Simulation summary

crystal & space group & system & theory & remark & result \\
\hline
titanium orthosilicate (TiSiO4) & No. 12 & (100) surface, 8.9 Å film & DFT (r2SCAN) & - & calculated minimum direct band gap 2.045 eV \\
rubidium hexafluorohafnate(IV) (Rb2HfF6) & No. 164 & - & vdW-DF-C09 & - & calculated bandgap energy 7.4 eV \\
Cd3Be3S5Se & P3m1 & neutral Be vacancy (site 3 of 3), 36-atom cell, from the pure elements & PET-OMat-S (machine-learned potential) & - & E_f 3.4 eV \\
Al2GaBNP3 & No. 38 & - & MACE-MPA-0 (machine-learned potential) & - & G_VRH 41.15 GPa; Hill-averaged Young's modulus 105.8 GPa; maximum zone-centre vibrational frequency of the computational cell 486.1 cm⁻¹; Ga3BNP3–Al3BNP3 mixing energy (Amm2 endmembers as reference) 30.45 meV per atom; Poisson's ratio (Voigt–Reuss–Hill average) 0.285; empirical Vickers hardness estimate 6.214 GPa \\
hafnium(IV) selenide (HfSe2) & No. 194 & 2D sheet, 1 layer & DFT-LDA & - & electron affinity (EA) 5.8 eV \\
monoclinic tricobalt tetraselenide(001) surface & - & 16.1 Å film & DFT (PBE) & - & mean NN distance 2.333 Å; slab thickness between the outermost nuclei 15.42 Å; shortest interatomic distance 2.237 Å \\
L12 Cu3Au & - & neutral interstitial H atom, 32-atom cell & DFT (PBEsol) & - & DOS within ~0.4 eV of EF 0.293 states/eV per atom \\
TaWSe4 & - & neutral W vacancy in a sheet, 36-atom cell, from the pure elements & vdW-DF & doubtful: it includes the strain energy of another functional's geometry & E_f 3.1 eV \\
Ga4P3N & No. 8 & C substituting for P (site 2 of 3), 16.7% C & DFT (PBE) & - & lattice constant a 13.45 Å; lattice constant b 3.609 Å; lattice constant c 6.340 Å; mean dopant–neighbour distance over the 4 closest atoms 2.030 Å; ΔV_atom/V_atom -6.643 % \\
WTiSe2Te2 & No. 187 & - & DFT-LDA & - & DOS within ~0.4 eV of EF 0.503 states/eV per atom \\
TaNb5N6 & Pmm2 & Hf substituting for Nb (site 3 of 3), 20% Hf & DFT (PBE) & - & lattice constant a 2.971 Å; lattice constant b 8.659 Å; lattice constant c 5.158 Å; mean dopant–neighbour distance over the 6 closest atoms 2.280 Å; ΔV_atom/V_atom 1.618 % \\
ThCoGa4(110) surface & No. 63 & 11.9 Å film & DFT (r2SCAN) & - & DOS within ~0.2 eV of EF 0.453 states/eV per atom \\
cerium monoarsenide (CeAs) & No. 225 & neutral Ce vacancy, 32-atom cell & HSEsol & doubtful & total magnetization of the cell 14.26 μB \\
ordered CdSe0.5Te0.5 & No. 156 & - & HSE06@PBE & - & calculated bandgap energy 0.9 eV \\
Cs2ZrPAs(100) surface & No. 71 & 10.4 Å film & DFT-LDA & doubtful: it includes the strain energy of another functional's geometry & surface formation energy 0.4 J/m^2 \\
ZnAl2 & No. 71 & Ge substituting for Al, 1 in 18 & RPBE & doubtful: it includes the strain energy of another functional's geometry & substitution energy 0.4 eV \\
galena (lead monosulfide) & No. 225 & Al substituting for Pb, 1 in 16 & optB88-vdW & doubtful: the moment doesn't fit the electron count, so bands are partly filled on this k-mesh & total magnetization of the cell 0.629 μB; maximum spin magnetic moment on a single atom 0.315 μB \\
ordered Mo0.5W0.5S2 & No. 187 & neutral Mo vacancy, 24-atom cell & PBEsol0 & doubtful: the moment doesn't fit the electron count, so bands are partly filled on this k-mesh & total magnetization of the cell 1.5 μB; maximum spin magnetic moment on a single atom 0.184 μB \\
Ba3PbTi4O12 & No. 107 & - & PBE+U & doubtful: it relaxed to a cell whose proportions differ from the given one's by over 8% & V/N 13 Å³/atom \\
HfTi2N3(010) surface & No. 71 & 4.4 Å film & PET-OMAD-S (machine-learned potential) & - & surface formation energy 1.4 J/m^2 \\
Janus SnSSe & P3m1 & sheet, 3 layers & hybrid DFT (HSE06) & doubtful & VBM depth below vacuum 6.9 eV \\
Ta2VC3 & I4/mmm & - & PET-OMat-S (machine-learned potential) & - & lowest Γ-point phonon frequency excluding acoustic modes (imaginary reported as negative) 130.0 cm⁻¹ \\
HfRuTiN3 & No. 44 & - & MACE-MPA-0 (machine-learned potential) & doubtful: it relaxed to a cell whose proportions differ from the given one's by over 8% & V/N 10 Å³/atom \\
ordered Sn0.5Ge0.5Te(010) surface & No. 8 & 6.4 Å film & HSE06@PBE & - & calculated minimum direct band gap 1.133 eV \\